DFT results

Crystal  Space group  Method  Heat of formation [eV atom⁻¹]
VInO3  P2/c  r2SCAN+U  -2.2
IrNiMnScY  Pbcm  r2SCAN  -0.5